Simulation summary

Within r²SCAN shifted to the HSE06 gap, CdGaAsS (space group R3m, #160) is found to have an ordinary index no at 589 nm (E ⊥ c) of 3.20 and a refractive index at 589 nm for light polarized along c of 3.06.
ScZr5N4 (space group C2/m) was studied in r2SCAN, where its 11 component of the elastic stiffness tensor in Voigt notation equals 351 GPa, its 12 component of the elastic stiffness tensor in Voigt notation equals 114 GPa, its 13 component of the elastic stiffness tensor in Voigt notation equals 127 GPa, its 22 component of the elastic stiffness tensor in Voigt notation equals 351 GPa, its 23 component of the elastic stiffness tensor in Voigt notation equals 69.5 GPa and its 33 component of the elastic stiffness tensor in Voigt notation equals 308 GPa.
LaY2InC (space group P4/mmm) was studied in r2SCAN, where its E_form equals -0.57 eV atom⁻¹.
Ti3Ni2RhGa3 (space group P-62m, #189) was studied in r2SCAN (remark: metallic, and in good metals electrons carry most of the heat), where its B/G equals 2.29, its longitudinal acoustic velocity equals 5.90 km/s, its sound velocity vT (shear mode) equals 3.10 km/s, its average acoustic velocity equals 3.46 km/s, its Debye temperature θD equals 428 K and its minimal lattice thermal conductivity (k_min) equals 1.2 W m-1 K-1.
Sr2Ga3Al5 (space group Ibam) was studied in r2SCAN, where its V/N equals 21.4 A^3/atom.
Rb2NaNpO4 (space group P2/m, #10) was studied in r²SCAN+U, where its net spin moment equals 0.25 Bohr magnetons per atom.
CuMnGaTe4 (space group P4122) was studied in HSE06, where its calculated energy gap equals 0.00 eV.
NaNpPo2 (space group R-3m, #166) was studied in HSE06, where its calculated smallest valence-to-conduction band separation at the same k-point equals 1.75 eV.